{"formula": "cubic La-Au compound LaAu", "sg": "No. 221", "xc": "DFT-PBEsol", "elastic stiffness constant C44 [GPa]": 20.62, "νH": 0.391, "isotropic aggregate VP [km/s]": 3.021, "polycrystalline transverse sound velocity [km/s]": 1.280, "Debye temperature from elastic constants [K]": 146.2}
{"formula": "rhombohedral ordered AlP0.5As0.5", "sg": "No. 160", "xc": "PET-MAD-S 1.6 (machine-learned potential)", "elastic stiffness constant C44 [GPa]": 38.15, "νH": 0.252, "empirically estimated Vickers hardness [GPa]": 6.543, "isotropic aggregate VP [km/s]": 6.536, "polycrystalline transverse sound velocity [km/s]": 3.764, "Debye temperature from elastic constants [K]": 446.2}
{"formula": "tetragonal Fe-Pt-Ni compound Fe2PtNi5", "sg": "No. 123", "xc": "SevenNet-l3i5 (machine-learned potential)", "elastic stiffness constant C44 [GPa]": 91.06, "νH": 0.330, "isotropic aggregate VP [km/s]": 5.066, "polycrystalline transverse sound velocity [km/s]": 2.550, "Debye temperature from elastic constants [K]": 374.4}
{"formula": "tetragonal lithium antimonide LiSb", "sg": "No. 123", "xc": "PET-MAD-S 1.6 (machine-learned potential)", "elastic stiffness constant C44 [GPa]": 6.95, "νH": 0.341, "isotropic aggregate VP [km/s]": 3.514, "polycrystalline transverse sound velocity [km/s]": 1.727, "Debye temperature from elastic constants [K]": 207.2}